Simulation summary

1. bare monoclinic HfO2(001), O atom (bonded to O, and to 2 Hf of the surface) of intact adsorbed O3, coverage 0.95 per nm²: r2SCAN on r2SCAN+rVV10 geometries (remark: the surface is metastable, as it has a lower form; at best metastable, as a reacted form is lower; a bond of the surface opens; less sure, as electrons probably drifted into a level that the hole pulls down) O Bader charge (core-hole state, incl. hole charge) -0.49 e, core-hole-induced increase in the adsorbate's Bader electron count (overestimates CT) 0.45